First-principles data

[r²SCAN] Sc3InN4 [P21/m]: hole mass (harmonic mean over directions) = 0.553 m_e
[GLLB-SC] PbSn₃O₄ [#8], at 2 GPa (remark: doubtful): hole mass (harmonic mean over directions) = 1.778 m_e
[PBE+D3(BJ)] CuGaSTe [#24] (remark: doubtful: the gap is so narrow that the bands may be inverted): hole mass (harmonic mean over directions) = 0.113 m_e
[r²SCAN] Sn₂Si₃O₁₀ [#5], on the lattice of Ge2Si3O10 (remark: doubtful): hole mass (harmonic mean over directions) = 4.076 m_e
[r²SCAN] RbBSe₃ [#14], +0.8% biaxial strain in the (100) plane: hole mass (harmonic mean over directions) = 1.264 m_e, energy relative to the unstrained cell = 0.449 meV/atom, mean in-plane stress, positive in tension = 0.345 GPa
[GLLB-SC] Nb₂SnO₆ [#164]: hole mass (harmonic mean over directions) = 1.632 m_e
[PBEsol] Li₂PbSb₂O₇ [#139]: hole mass (harmonic mean over directions) = 1.341 m_e
[PBE] AlBiSc₂O₆ [#155]: hole mass (harmonic mean over directions) = 3.734 m_e
[vdW-DF-cx] Al3As2Sb [P3m1]: hole mass (harmonic mean over directions) = 0.278 m_e
[LDA] Ga₂AlSb₃ [#119]: hole mass (harmonic mean over directions) = 0.082 m_e, shear modulus (Hill average) = 33.74 GPa, Young's modulus (Hill average) = 84.34 GPa, elastic constant C11 = 107.0 GPa, elastic constant C12 = 21.39 GPa
[WC] Pb₃S₂Se [#139], +0.8% biaxial strain in the (001) plane: hole mass (harmonic mean over directions) = 0.141 m_e
[PBEsol] ZrGeSi₂O₈ [#44]: hole mass (harmonic mean over directions) = 1.575 m_e
[r²SCAN] MgZnSiO₄ [#74]: hole mass (harmonic mean over directions) = 1.137 m_e
[vdW-DF2] Pb₃Si₃N₈ [#174] (remark: doubtful: the gap is so narrow that the bands may be inverted): hole mass (harmonic mean over directions) = 1.597 m_e
[SCAN] LaYAl₂O₆ [#121] (remark: doubtful): hole mass (harmonic mean over directions) = 1.116 m_e
[GLLB-SC] β-tin(IV) nitride (remark: doubtful): hole mass (harmonic mean over directions) = 2.529 m_e
[rSCAN] Hf₂TiVO₈ [#10] (remark: doubtful): hole mass (harmonic mean over directions) = 2.456 m_e
[r²SCAN] SnSi₅ [#11], +2% biaxial strain in the (001) plane, other dimensions held: hole mass (harmonic mean over directions) = 0.234 m_e, energy relative to the unstrained cell = 11.25 meV/atom, mean in-plane stress, positive in tension = 3.873 GPa
[LDA] LiHgAs₃O₆ [#146]: hole mass (harmonic mean over directions) = 1.495 m_e
[PBE] Sc₅Al₂N₇ [#166], on the lattice of Sc5Ga2N7: hole mass (harmonic mean over directions) = 0.419 m_e
[revPBE] Sc₂Al₃BN₆ [#156]: hole mass (harmonic mean over directions) = 1.562 m_e
[PBEsol] PbHg2SeTe2 [Imm2], on the lattice of PbCd2SeTe2 (remark: doubtful): hole mass (harmonic mean over directions) = 0.613 m_e
[PBE] NaAg3Li4S4 [P-43m]: hole mass (harmonic mean over directions) = 0.485 m_e, shear modulus (Hill average) = 16.90 GPa, Young's modulus (Hill average) = 45.24 GPa, elastic constant C11 = 73.61 GPa, elastic constant C12 = 33.19 GPa
[WC] HfSiC₂ [#156], +3% biaxial strain in the (0001) plane (remark: doubtful): hole mass (harmonic mean over directions) = 1.869 m_e